First-principles data

Within r2SCAN, from the Fermi surface, orthorhombic Ni₃Sc₂ (space group Cmce) is found to have a directionally averaged Drude plasma energy of 2.63 eV.

orthorhombic PbBa (space group Cmcm) was studied in r2SCAN, from the Fermi surface, where its directionally averaged Drude plasma energy equals 2.14 eV.

Within r2SCAN+rVV10, from the Fermi surface, monoclinic Sn₅S₆ (space group C2/m) is found to have a directionally averaged Drude plasma energy of 2.93 eV.

hexagonal zirconium monotelluride (space group P6̄m2) was studied in r2SCAN+rVV10, from the Fermi surface, where its directionally averaged Drude plasma energy equals 1.00 eV.

Within r2SCAN, from the Fermi surface, Os₄BaSb₁₂ skutterudite is found to have a directionally averaged Drude plasma energy of 1.92 eV.

hexagonal Sn₂Mo (space group P6₂22) was studied in r2SCAN+rVV10, from the Fermi surface, where its directionally averaged Drude plasma energy equals 2.47 eV.

6H-perovskite Os₂Ba₃LiO₉ was studied in r2SCAN, from the Fermi surface, where its directionally averaged Drude plasma energy equals 0.59 eV.

Within r2SCAN, from the Fermi surface, Pd3Ag (space group Cmmm) is found to have a directionally averaged Drude plasma energy of 6.17 eV.

CsCl-type CdCa was studied in r2SCAN+rVV10, from the Fermi surface, where its directionally averaged Drude plasma energy equals 6.63 eV.

monoclinic PdSr₂ (space group C2/m) was studied in r2SCAN+rVV10, from the Fermi surface, where its directionally averaged Drude plasma energy equals 2.56 eV.

hexagonal Nb₂Zr₃Ge₃ (space group P6₃/mcm) was studied in r2SCAN, from the Fermi surface, where its directionally averaged Drude plasma energy equals 2.60 eV.

monoclinic In₃Se₂S₂ (space group C2/m) was studied in r2SCAN, from the Fermi surface, where its directionally averaged Drude plasma energy equals 3.42 eV.